Simulation summary

## bare CoSi2(111), ending in a Si-Co-Si trilayer, C atom (bonded to 3 H, and to Si of the surface) of intact adsorbed CH3, coverage 0.91 per nm²
RPBE ΔSCF on r²SCAN+rVV10 geometries results
remark: not checked against measurements
C 1s chemical shift from carbon bonded to 4 H in the free CH₄ molecule, vacuum-referenced by adding the adsorbate-free surface's work function: -2.51 eV

## clean Si(100)-p(2×2) surface with asymmetric dimers, C atom (bonded to 2 H, O and C) of intact adsorbed EtOH, adsorbed at an areal density of 0.85/nm²
HSE06 ΔSCF on r²SCAN+rVV10 geometries results
remark: not checked against measurements; less sure, as electrons probably drifted into a level that the hole pulls down
core-level C 1s binding-energy shift (relative to C bonded to 2 H, O and C in gaseous EtOH): 0.02 eV

## pristine RuAl (110) facet, C atom (in CH3; bonded to 3 H, and to 2 Ru and Al of the surface) of reacted ZnMe2 (split into CH3Zn (on Ru) and CH3 (on Al and Ru)), adsorbed at an areal density of 1.00/nm²
r²SCAN ΔSCF on r²SCAN+rVV10 geometries results
remark: not checked against measurements; other products may be lower
core-level C 1s binding-energy shift (relative to C bonded to 3 H and Zn in gaseous ZnMe2, after adding the adsorbate-free surface's work function): -0.77 eV
initial-state part of the C 1s shift (relative to C bonded to 3 H and Zn in gaseous ZnMe2, after adding the adsorbate-free surface's work function): 2.46 eV
final-state (screening) part of the C 1s shift (relative to C bonded to 3 H and Zn in gaseous ZnMe2, after adding the adsorbate-free surface's work function): -3.23 eV

## (0001)-oriented crystalline SiO₂ (α-quartz) with 9.7 geminal surface hydroxyls per nm², C atom (bonded to 3 H and In; one of 3 alike) of intact adsorbed InMe3, adsorbed at an areal density of 0.70/nm²
HSE06 ΔSCF on r²SCAN+rVV10 geometries results
remark: not checked against measurements
C 1s core-level shift relative to C bonded to 3 H and In in gas-phase InMe3: -0.74 eV

## clean Mo(110), C atom (in C12H11Mo; bonded to H, 2 C and Mo, and to Mo of the surface; C-C 1.43 to 1.47 Å, C-Mo 2.47 Å, C-surface Mo 2.70 Å) of reacted Mo(C6H6)2 (split into C12H11Mo (on Mo) and H (on Mo)), adsorbed at an areal density of 0.89/nm²
PBEsol ΔSCF on r²SCAN+rVV10 geometries results
remark: not checked against measurements; other products may be lower
core-level C 1s binding-energy shift (relative to C bonded to H, 2 C and Mo in gaseous Mo(C6H6)2, after adding the adsorbate-free surface's work function): -0.96 eV

## (0001)-oriented β-Si₃N₄ with surface concentrations of 6.0 × 10¹⁴ NH₂/cm² and 6.0 × 10¹⁴ NH/cm², C atom (in C7H13HfN2; bonded to 3 H and N; one of 2 alike) of the adsorbed product of the step N-Hf(C5H5)(NMe2)2* + NH3 → N-Hf(C5H5)(NH2)(NMe2)* + HNMe2 (earlier: HfCp(NMe2)3 binds at N-H and loses NMe2 as HNMe2), adsorbed at an areal density of 0.67/nm²
HSE06 ΔSCF on r²SCAN+rVV10 geometries results
remark: not checked against measurements; the product may have lower forms
XPS C 1s chemical shift referenced to C bonded to 3 H and one N in gaseous tris(dimethylamido)cyclopentadienylhafnium: -1.04 eV

## hydroxylated α-Al₂O₃ (0001) facet with bridge-bonded OH at a surface concentration of 15.3/nm², C atom (in C4H10AlO; bonded to 3 H and C; one of 2 alike) of the adsorbed product of the step O-H* + AlMe2(OiPr) → O-AlMe(OiPr)* + CH4, adsorbed at an areal density of 0.73/nm²
HSE06 ΔSCF on r²SCAN+rVV10 geometries results
remark: not checked against measurements; the product may have lower forms
C 1s core-level shift with respect to C bound to 3 H and one C in gas-phase dimethylaluminum isopropoxide (DMAI): -1.31 eV

## pristine GaN (10-10) facet, C atom (in C2H5S; bonded to 3 H and C) of reacted EtSH (split into C2H5S (on Ga) and H (on N)), adsorbed at an areal density of 1.01/nm²
HSE06 ΔSCF on r²SCAN+rVV10 geometries results
remark: not checked against measurements; other products may be lower
C 1s core-level shift (CLS) with respect to carbon bonded to 3 H and one C in the free ethanethiol molecule: -1.35 eV